DFT results

Formula	Space group	System	Functional	Remark	Result
neutral Mg atom interacting with a neutral Ga atom in vacuum	-	lowest electronic state found, classical scattering by the repulsive part of the potential, by centre-of-mass energy	scalar-relativistic PBE0	not checked against measurements	transport cross section at 100 eV 2.94 Å²; transport cross section at 300 eV 1.74 Å²; transport cross section at 1000 eV 0.841 Å²; transport cross section at 3000 eV 0.385 Å²
H₂S adsorption on Ge(100)-2×1 with a single H on each atom of every dimer	-	coverage 0.78 per nm², intact	ωB97M-V//r²SCAN+rVV10	not checked against measurements	ΔE_ads (negative means binding) -0.27 eV
SiHF₂(ads) → SiHF(ads) + F(ads) on the Rh(111) surface	-	-	harmonic transition-state theory on RPBE//rev-vdW-DF2	-	log10(k_f/s⁻¹) at 200 °C -1.7; log10(k_f/s⁻¹) at 300 °C 0.8; log10(k_f/s⁻¹) at 400 °C 2.6; 300 °C reverse rate constant per site at unit coverages, log10(k/s⁻¹) 10.2
bare (110) face of tungsten	-	reaction HfCp(NMe2)3 → C11H22HfN3* + H* (by C-H scission; HfCp(NMe2)3 = (cyclopentadienyl)tris(dimethylamido)hafnium) at a full inhibitor layer of trimethoxy(phenyl)silane (bound by SiPh(OMe)3 → SiC9H13O3* + ½ H2; 1.3 per nm²), less one molecule per cell,, 1.48 nm² cell	optB88-vdW//r²SCAN+rVV10	not checked against measurements; a spectator ligand has slipped on or left its metal	energy of the adsorbed products relative to the separated reactants -2.08 eV
bare RuAl(110) surface	-	surface Ru atom (bonded to H, 6 Al and 4 Ru, and to Si of the adsorbate; 0.1 Å above the adsorbate-free surface's top heavy atom) beside reacted SiHCl3 (split into Cl2Si (on Ru), H (on Ru) and Cl (on Al and Ru)), coverage 1.00 per nm²	r²SCAN ΔSCF on r²SCAN+rVV10 geometries	its lab check passed, but had no case like this; its calibration, in a metal, may not carry over; other products may be lower	Ru 3d5/2 binding energy (referenced to the Fermi level, calibrated to one measured line) 278.96 eV
gas-phase dissociation GeH2(thf) → GeH2 + THF	-	thf: tetrahydrofuran	CCSD(T)//ωB97X-D3(BJ)	not checked against measurements	BDE(0 K) 0.78 eV
SiH2Cl2 adsorbed on bare GaN(10-10)	-	coverage 1.01 per nm², intact	r²SCAN+rVV10	at best metastable, as a reacted form is lower in r2SCAN+rVV10	Bader net charge on the adsorbed molecule or its fragments 0.05 e; vacuum-level change caused by the adsorbate -0.96 eV
rock-salt phase of Al₀.₆₇Sc₀.₃₃N containing 4.17 at.% Ca (cation basis) and 4.17 at.% O (anion basis)	-	stress-free, one quasi-random Al30Sc16Ca2N46O2 cell	r²SCAN+rVV10	this method missed its lab check	energy relative to the wurtzite phase 131.0 meV per formula unit
the gas-phase reaction AlCl3(AsH3) → AlCl3 + AsH3	-	-	CCSD(T)//PBE0-D3(BJ)	-	bond dissociation enthalpy (BDE) at 298 K 58.1 kJ mol⁻¹
anatase cell of 8 TiO₂ units in which neodymium replaces 1 of the titanium atoms and fluorine replaces 1 of the oxygen atoms	-	lowest arrangement found, stress-free, space group Cm, the ideal anatase cell's axes a ≤ b	DFT-PBEsol	not checked against measurements	a-axis lattice constant 3.772 Å; b 3.792 Å; unit cell parameter c 10.244 Å; volume per formula unit 36.63 Å³; maximum deviation of the cell angles from 90° 1.3 °
zirconium diboride	P6/mmm	AlB2-type structure, in shear on (10-11) along [-12-10], other stresses relaxed	RPBE	not checked against measurements	engineering shear strain at peak shear stress 27.4 %
Mg-substituted m-phase HfO₂ (P21/c) with a Mg cation fraction of 6.25% and a compensating O-vacancy fraction of 3.12%	-	clamped to the polar phase's (111) plane at +2% biaxial strain, in its own lowest orientation, one quasi-random Hf30Mg2O62 cell	r²SCAN+rVV10	-	V/N_cation 33.20 Å³; mean in-plane stress (tensile positive) -2.3 GPa
a-SiCN:H with 39 at.% H (modeled as Si₃₆N₂₂C₂₈H₅₄)	-	reaction Si-N + NH3 → Si-NH2 + H-N of one molecule with one Si-N bond, at one 1.77 Å bond picked as typical, with the attacked Si bonded to 1 N and 3 C, and the leaving N to 3 Si at angles of 113° and 119° to the bond, at the transition state	r²SCAN+rVV10	the glass is a bond-switching model	distance between the attacked Si and the leaving N 2.51 Å; interatomic distance from the attacked Si center to the N of the reacting molecule 1.96 Å; distance d(N–H) between the molecule's N and the H being transferred 1.05 Å; N(leaving)–H(transferred) distance 1.69 Å
diamond cubic silicon	-	Taᵢ migration, path: the lowest for long-range travel, charge +1	DFT-r2SCAN	this method missed its lab check	activation energy for migration under hydrostatic strain, volume change -1.5% 2.447 eV; activation energy for migration under hydrostatic strain, volume change +1.5% 2.211 eV; activation energy for migration in the most favorable orientation, (001) biaxial strain of -2% 2.432 eV; activation energy for migration in the most favorable orientation, (001) biaxial strain of +2% 2.040 eV; migration energy at -1% strain under uniaxial stress along [110], most favorable orientation 2.307 eV; migration energy at +1% strain under uniaxial stress along [110], most favorable orientation 2.224 eV
InMe3 adsorbed on hydroxylated wurtzite ZnO(10-10), with 3.0 terminal OH, 3.0 bridging OH and 3.0 H2O per nm²	-	coverage 0.75 per nm², intact	HSE06-D3//r²SCAN+rVV10	not checked against measurements; a bond of the surface opens	ΔE_ads (negative means binding) -1.04 eV
Mo(HCl)(NH)Cl4 adsorbed on Mo/N-terminated β-Mo2N(001)	-	-	rev-vdW-DF2	-	nearest-neighbour distance from adsorbate Mo to surface Mo 2.67 Å; closest Cl(ads)–Mo(surf) contact 2.43 Å; closest N(ads)–Mo(surf) contact 2.06 Å; maximum Mo-Cl bond length within the adsorbate 2.70 Å; chlorine–hydrogen bond length in the adsorbate 1.40 Å; molybdenum–nitrogen bond length in the adsorbate 2.02 Å
hydroxylated monoclinic ZrO₂(1̄11) surface (4.5 bridging OH/nm²)	-	O atom (in C3H5O2; bonded to C; accepting 2 H bonds from O) of reacted EtCOOH (split into C3H5O2 (on Zr) and H (on O)), coverage 0.75 per nm²	HSE06 ΔSCF on r²SCAN+rVV10 geometries	its lab check passed, but had no case like this; other products may be lower	O 1s core ionization energy (relative to the vacuum level of the surface with no adsorbate, calibrated using one experimental peak) 536.27 eV; O 1s CLS relative to the substrate component 1.64 eV
gaseous tris(tert-butoxy)(hydroxy)silane (Si(OH)(OtBu)3)	-	C atom (bonded to 3 H and C; one of 9 alike), isolated molecule	HSE06 ΔSCF on r²SCAN+rVV10 geometries	-	carbon 1s ionisation energy referred to the vacuum level and calibrated against one measured line 290.19 eV; carbon 1s core-electron binding energy shift (ΔCEBE) from C bonded to 4 H in gaseous CH₄ -0.65 eV
non-crystalline In–Ga–Zn oxide with [In]:[Ga]:[Zn] = 1:1:2	-	In atom (neighbours O at 2.09, 2.16, 2.16, 2.31 and 2.57 Å; nearest metal Ga at 3.18 Å; 2.05 Å from the defect) with the most spin in its sphere at an O vacancy holding one H (charge 0; as H on metal; the missing O was bonded to 1 In, 1 Ga and 2 Zn; nearest metals In at 2.0 Å, In at 2.0 Å, Zn at 2.1 Å, Ga at 2.6 Å and Zn at 3.3 Å)	LAK on r²SCAN geometries	a learned potential made the glass; it may ionize in a larger cell; this form is never the stable one in HSE06	s-orbital spin population in the atom's PAW sphere 0.069 electrons; p component of the local spin magnetization in the PAW sphere 0.044 electrons; d-projected spin population within the atomic PAW sphere 0.009 electrons
beta-Si3N4	P63/m	B on Si's site next to Si on N's site, charge +2, C1 symmetry, local vibrational mode: the 2nd highest of 2, in a phonon gap	DFT-r2SCAN	may lie within the host's longitudinal optical band	kinetic energy fraction of the mode localized on a N atom near the defect 0.29; fractional contribution to the kinetic energy of the mode from one nitrogen atom located 1.57 Å from the defect boron 0.16; KE(defect B)/KE(mode) 0.11; fractional contribution to the kinetic energy of the mode from one nitrogen atom located 1.47 Å from the defect boron 0.06; fractional contribution to the kinetic energy of the mode from one nitrogen atom located 1.44 Å from the defect boron 0.04
hydroxylated α-Al₂O₃(0001) surface with 15.3 bridging OH groups per nm²	-	surface O atom (bonded to H and 2 Al, and to Hf of the adsorbate; donating 2 H bonds to O; level with the adsorbate-free surface's top heavy atom; O-Al 1.86 to 2.09 Å, O-adsorbate Hf 2.25 Å) beside the adsorbed product of the step O-H* + HfI4 → O-HfI3* + HI, coverage 0.73 per nm²	r²SCAN+rVV10	the product may have lower forms	bonded O–H distance 0.98 Å; shortest H···O distance as hydrogen-bond donor 2.02 Å
CCCC(ads) → CCC(ads) + C(ads) on Al-terminated Al₃Ti(110)	-	-	optB88-vdW//rev-vdW-DF2	the same calculation in rev-vdW-DF2 missed its lab check; the surface itself rearranges	activation barrier relative to the adsorbed reactant 0.55 eV
the aqueous cleavage of the Si-N bond of Si(NH2)2(OH)-NHSiH3 (a cluster model of silicon nitride) by water	-	3 further explicit waters, in pure water, associative path	ωB97M-V/SMD//B3LYP-D4	this method missed its lab check; ωB97M-V's Si-N barriers are far below those from measured etch rates	free energy of activation ΔG_act (25 °C, max. rise from reactants or any prior minimum) 58.7 kJ mol⁻¹; decadic logarithm of the Eyring–Polanyi rate per bond in s⁻¹ at 25 °C in neat water 2.5
AuAl2	Fm-3m	(111) surface, fluorite-type structure, 17.3 Å slab, relaxed in the 1×1 cell, cut between atomic planes 1.73 Å apart, with Al outermost on both sides, for the Al atom 1.55 Å below the outermost atom	DFT-r2SCAN	-	out-of-plane displacement Δz from the bulk site (positive outward) 0.02 Å; in-plane shift Δr_∥ from the bulk lattice site 0.00 Å; Bader charge 1.81 e; minimum Al-Au distance 2.599 Å